First-principles data

gas-phase abstraction TaH3Cp2 + CH3 → TaH2Cp2 + CH4; ωB97M-V//ωB97X-D3(BJ); Eckart tunneling factor at the highest transition state (100 °C) 1; Eckart tunneling factor at the highest transition state (200 °C) 1; Eckart tunneling factor at the highest transition state (300 °C) 1; Eckart tunneling factor at the highest transition state (400 °C) 1
a-InGaZnO4 with OH coverage of 6.9 nm⁻², surface O atom (bonded to Ga and In, and to Al of the adsorbate; 1.2 Å below the adsorbate-free surface's top heavy atom) beside the adsorbed product of the step O-H* + O-AlEt2* → (O)2AlEt* + C2H6 (earlier: AlEt3 monomer binds at O-H and loses Et as C2H6), coverage 0.86 per nm²; r2SCAN+rVV10 (remark: one small patch, and a learned potential made the glass; the surface is metastable, as it has a lower form; the product may have lower forms); bond length O-Ga 1.82 Å; bond length O-In 2.11 Å; bond length O-Al (to the adsorbate) 1.87 Å
Ge(100)-(2×1), with one H on each dimer atom, after replacing 4.7 H per nm² by Cl, removal of one surface atom as GeCl4(g), 1.28 nm² cell; RPBE//r2SCAN+rVV10 (remark: not checked against measurements; an upper bound); removal energy (at the easiest site found, with any ligands taken from the surface) 2.94 eV
P21/c monoclinic phase of HfO2 with Sc dopants at 6.25% of cation sites and charge-neutralizing O vacancies at 1.56% of sites, clamped to the polar phase's (111) plane at -1% biaxial strain, in its own lowest orientation, one quasi-random Hf30Sc2O63 cell; HSE06 on r2SCAN+rVV10 geometries (remark: not checked against measurements; the monoclinic phase is strongly distorted); highest filled level relative to the polar Pca21 film's (aligned at the anions) -0.10 eV; lowest empty level relative to the polar Pca21 film's (aligned at the anions) 0.24 eV
polar Pca2₁ phase of ZrO2 with 3.12 cat.% Sc and 3.12 cat.% V, stress-free, one quasi-random Zr30ScVO64 cell, lowest unconstrained path found for polarization reversal in 32 formula units; DFT-PBEsol (remark: not checked against measurements; its saddle is one of uniform reversal); switching barrier 22.8 meV per formula unit
Zn2SnO4 [P4122], interstitial C, in the growth that favours it most, with chemical potentials relative to the elements of 0 eV for C; r2SCAN with HSE06 band edges (remark: a lower state may be missing; not checked against measurements); formation energy with Fermi level at valence band top (charge +2) -1.05 eV; formation energy with Fermi level at valence band top (charge +1) 1.76 eV; formation energy with Fermi level at valence band top (charge 0) 4.68 eV
bare wurtzite ZnO(10-10), reaction SiH3* → SiH2* + H* (further dissociation; following SiH3(NiPr2) → SiH3* + NiPr2*; the grafted Si is bonded to one O of the surface), 1.34 nm² cell; rev-vdW-DF2//r2SCAN+rVV10 (remark: not checked against measurements); activation barrier 0.38 eV; reverse barrier 0.63 eV
hydroxylated α-Al2O3(1-102) slab with a terminal OH density of 4.1 nm⁻² and a bridging OH density of 4.1 nm⁻², etch step HBr(g) → Br (on 1 Al) + H (on 1 O) (HBr splitting its H-Br bond, starting over Al and O), 1.22 nm² cell; r2SCAN+rVV10; zero-point correction to the reaction energy (from the separated reactants to the product) 0.15 eV